Q: What does r²SCAN give for orthorhombic AgMg2GaSe4 (Pmn2_1)?
A: The E_form is -1.0 eV per atom.

Q: What does GGA-PBE give for cubic Ag3TaSe4 (P-43m) (remark: doubtful: it includes the strain energy of another functional's geometry)?
A: The E_form is -0.4 eV per atom.

Task: estimate the GGA-PBEsol result for Cu replacing Zn (Cu_{Zn}) in rhombohedral ScZnAlO4 (R3m) (on 1 of 4 sublattice sites).
Answer: total spin magnetic moment of the cell 0.999 μ_B and highest spin magnetic moment among all atomic sites 0.588 μ_B

Task: estimate the GGA-PBE result for the neutral N vacancy (V_{N}) (next to 4 Si) in rhombohedral GeSi5N8 (R-3m) (28-atom supercell) (remark: doubtful: the moment doesn't fit the electron count, so bands are partly filled on this k-mesh).
Answer: total spin magnetic moment of the cell 0.618 μ_B and highest spin magnetic moment among all atomic sites 0.058 μ_B

Q: What does GGA-PBEsol give for the (110) surface of WMo2 (I4/mmm) (4.4 Å film)?
A: The work function φ is 4.5 eV.

Q: What does PBE+D3(BJ) give for a 2D slab of α-tellurium monoiodide (P-1) (layer count 1)?
A: The E_vac − E_VBM is 5.4 eV.

Q: What does r²SCAN give for tetragonal MoGeSi (110) (I4mm) (11.6 Å thick film) (remark: doubtful: it includes the strain energy of another functional's geometry)?
A: The surface energy is 2.1 J/m2.

Q: What does GGA-PBEsol give for a neutral Sc-on-In antisite in Sc3InGa2N6 (P3m1) (48-atom cell, from the pure elements)?
A: The ΔEf is -4.5 eV.

Task: estimate the r²SCAN result for Ga replacing Zn (Ga_{Zn}) (6-fold site) in hexagonal AgZn2 (P6_3/mmc) (x_Ga = 4.17%) (remark: doubtful: differences from other cells or methods may come from unequal k-meshes, smearings or other settings).
Answer: cell length a 5.058 Å, c 8.182 Å, average nearest-neighbor distance at the 6-coordinate dopant site 2.565 Å and relative change in mean atomic volume 0.640 %

Q: What does GGA-PBEsol give for the neutral In vacancy (V_{In}) (site 2 of 2) in monoclinic In2GaAl2P5 (Cm) (30-atom supercell)?
A: The calculated largest gap near EF is 0.370 eV and the calculated occupied-unoccupied gap is 0.000 eV.

Task: estimate the PBE+D3(BJ) result for epsilon-indium monoselenide (P-6m2).
Answer: V/N 29 A^3/atom

Q: What does r²SCAN give for the neutral Si vacancy (V_{Si}) (site 2 of 2) in orthorhombic SnSi3O8 (Cmmm) (24-atom supercell)?
A: The mean outward relaxation of the nearest neighbours around the defect is 0.126 Å and the maximum host-atom displacement is 0.147 Å.

Q: What does r2SCAN+D3(BJ) give for a sheet of hexagonal GaTe (P63/mmc) (4 layers)?
A: The electron affinity (EA) is 4.2 eV.

Q: What does GGA-PBEsol give for monoclinic Fe4Co (100) (C2/m) (17.1 Å thick film)?
A: The surface energy is 3.0 J/m2.

Q: What does DFT-LDA give for orthorhombic GeSn2SiO8 (Pmmm)?
A: The me* is 0.25 m0.

Q: What does MEAM (force field) give for hcp iridium (10-10) (P6_3/mmc) (14.1 Å thick film)?
A: The surface energy is 2.9 J/m2.